{"compound": "CeNbO4", "space_group": "C2/c, no. 15", "method": "HSE06", "highest spin moment of any atom [μ_B]": 0.924}
{"compound": "RbCrVCl6", "space_group": "P312, no. 149", "method": "LDA", "highest spin moment of any atom [μ_B]": 3.209}
{"compound": "CrMoCN(11-20) slab", "space_group": "P-3m1, no. 164", "system": "6.9 Å thin film", "method": "r2SCAN+rVV10", "remark": "doubtful: differences from other cells or methods may come from unequal k-meshes, smearings or other settings", "highest spin moment of any atom [μ_B]": 1.980}
{"compound": "BaH4O2Br2", "space_group": "C2/c", "system": "N substituting for O, 1 in 16", "method": "PBEsol", "remark": "doubtful: two programs disagree under PBEsol", "highest spin moment of any atom [μ_B]": 0.274}
{"compound": "Sc2V2As3PO16", "space_group": "Cm, no. 8", "method": "PBEsol", "highest spin moment of any atom [μ_B]": 1.393, "enthalpy of mixing ΔH_mix from the C2/m end members ScVP2O8 and ScVAs2O8 [meV/atom]": 5.084}
{"compound": "VAlO3", "space_group": "P21/m, no. 11", "method": "PBEsol+U", "remark": "not the ground state", "highest spin moment of any atom [μ_B]": 1.940}
{"compound": "Cr2MnZnF8", "space_group": "C2/m, no. 12", "method": "HSE06", "remark": "not the ground state", "highest spin moment of any atom [μ_B]": 4.421}
{"compound": "FeSb2O6(100) slab", "space_group": "P42/mnm, no. 136", "system": "7.0 Å thin film", "method": "HSE06", "remark": "doubtful: the result may have an error that comes from the set-up or the analysis", "highest spin moment of any atom [μ_B]": 3.901}